GGA-PBEsol run on TaS2, two-dimensional structure, at an in-plane biaxial strain of +1% (remark: doubtful) finished: density of states within about 0.4 eV of the Fermi level = 0.618 states/eV per atom
GGA-PBEsol run on CrB-type TaB, neutral interstitial B, 28-atom host supercell finished: density of states within about 0.4 eV of the Fermi level = 0.231 states/eV per atom
GGA-PBE run on Co2NiSi6 (#164), As replacing Si (next to 4 Co), doped with 4.17% arsenic (remark: doubtful) finished: density of states within about 0.4 eV of the Fermi level = 0.222 states/eV per atom
r²SCAN run on La2NP (#166), C replacing N, +1% biaxial strain in the (0001) plane (cubic {111}), 1 in 7 substituted (remark: doubtful) finished: density of states within about 0.4 eV of the Fermi level = 0.228 states/eV per atom
GGA-PBEsol run on MoNi (#123), W replacing Mo, 12.5% W doping, +1.6% biaxial strain in the (001) plane finished: density of states within about 0.4 eV of the Fermi level = 1.003 states/eV per atom
GGA-PBEsol run on Zr4C3N (#221), neutral missing N atom, 32-atom host supercell finished: density of states within about 0.4 eV of the Fermi level = 0.240 states/eV per atom
GFN1-xTB (tight binding) run on Si4Ge3C (#215), B replacing Si, 1 in every 16 substituted finished: density of states within about 0.4 eV of the Fermi level = 0.246 states/eV per atom
GGA-PBE run on Ag (Fm-3m), neutral C interstitial, 27-atom cell (remark: doubtful: the k-mesh, or the interpolation on it, may be too coarse) finished: density of states within about 0.4 eV of the Fermi level = 0.315 states/eV per atom
LDA run on cubic SiP2 finished: density of states within about 0.4 eV of the Fermi level = 0.136 states/eV per atom
PBE+D3(BJ) run on Sn2S2SeTe (#156), Br replacing Te, ε_biaxial = -2%, strain plane (0001) in the ordered-cell basis, doping level 1/4 finished: density of states within about 0.4 eV of the Fermi level = 0.282 states/eV per atom
GGA-PBE run on C15 CaAl2 (Fd-3m), Sn substituting for Al, 1 in 16 finished: density of states within about 0.4 eV of the Fermi level = 0.490 states/eV per atom
LAK run on ordered In0.5Ga0.5Bi (#160), Se replacing Bi (next to 3 Ga and 1 In), doped with 7.14% selenium finished: density of states within about 0.4 eV of the Fermi level = 0.127 states/eV per atom
GGA-PBEsol run on ZrSi2 (#63) finished: density of states within about 0.4 eV of the Fermi level = 0.252 states/eV per atom
GGA-PBEsol run on TcNi (P4/mmm) finished: density of states within about 0.4 eV of the Fermi level = 1.170 states/eV per atom, Drude plasma energy (mean over directions) = 7.360 eV, Drude plasma energy (in the basal plane) = 7.705 eV, Drude plasma energy (along c) = 6.616 eV, resistivity times mean free path, ρλ (mean over directions) = 4.535 10⁻¹⁶ Ω m², resistivity times mean free path, ρλ (in the basal plane) = 4.382 10⁻¹⁶ Ω m²
GGA-PBEsol run on Ta2NbC3 (#12) finished: density of states within about 0.4 eV of the Fermi level = 0.329 states/eV per atom
GGA-PBE run on PtNiAl3 (Cm), Si substituting for Al (next to 6 Al, 2 Ni and 3 Pt), under -0.5% of biaxial strain in the (11-20) plane, 1 in 18 finished: density of states within about 0.4 eV of the Fermi level = 0.228 states/eV per atom
PBE+D3(BJ) run on NbWO4 (#187), neutral missing O atom (next to 3 W), 24-atom host supercell (remark: doubtful) finished: density of states within about 0.4 eV of the Fermi level = 0.348 states/eV per atom
r²SCAN+rVV10 run on Nb2CAs MAX phase (#194) finished: density of states within about 0.4 eV of the Fermi level = 0.337 states/eV per atom
WC run on GaBSb2 (#156) finished: density of states within about 0.4 eV of the Fermi level = 0.090 states/eV per atom
PBE+D3(BJ) run on Hf2Ta2TiSe10 (P3m1), neutral Se vacancy (site 9 of 10), 45-atom cell finished: density of states within about 0.4 eV of the Fermi level = 0.362 states/eV per atom
vdW-DF-cx run on CaZn2Sb2 (P-3m1), As substituting for Sb, 1 in 12 finished: density of states within about 0.4 eV of the Fermi level = 0.037 states/eV per atom
vdW-DF-cx run on Ba2TiRuO6 (#123) finished: density of states within about 0.4 eV of the Fermi level = 0.356 states/eV per atom, spin polarisation near the Fermi level = 4.42 %, largest spin moment on one atom = 0.395 μB
r²SCAN run on Hf2ZrAl (Pmm2) finished: density of states within about 0.4 eV of the Fermi level = 0.854 states/eV per atom
r²SCAN run on BiRuO3 (#161) (remark: doubtful) finished: density of states within about 0.4 eV of the Fermi level = 0.555 states/eV per atom
PW91 run on Cd2SnSSe2 (P3m1) (remark: doubtful) finished: density of states within about 0.4 eV of the Fermi level = 0.084 states/eV per atom
GGA-PBE run on BaSr3Cu2O6 (#5), Li replacing Cu (site 1 of 2), doped with 25% lithium finished: density of states within about 0.4 eV of the Fermi level = 0.129 states/eV per atom
PBE+D3 run on GaAlAsBi (R3m), neutral Ga vacancy, 28-atom cell finished: density of states within about 0.4 eV of the Fermi level = 0.263 states/eV per atom
GGA-PBEsol run on ordered Hf0.5Zr0.5H2 (#74), Nb replacing Zr (site 2 of 2), 1 in every 4 substituted finished: density of states within about 0.4 eV of the Fermi level = 0.296 states/eV per atom
PBE+D3(BJ) run on Mo3ReS5Se3 (Pm), P substituting for Se (site 2 of 3), 1 in 6 (remark: doubtful) finished: density of states within about 0.4 eV of the Fermi level = 0.187 states/eV per atom
GGA-PBEsol run on Nb3V2CN4 (#38) (remark: doubtful) finished: density of states within about 0.4 eV of the Fermi level = 0.363 states/eV per atom
LDA run on cubic VC finished: density of states within about 0.4 eV of the Fermi level = 0.576 states/eV per atom
r²SCAN run on half-Heusler MnPtSb, neutral missing Pt atom, 24-atom host supercell finished: density of states within about 0.4 eV of the Fermi level = 0.329 states/eV per atom, spin polarisation near the Fermi level = 41.46 %, net spin moment of the cell = 33.18 μB, largest spin moment on one atom = 4.168 μB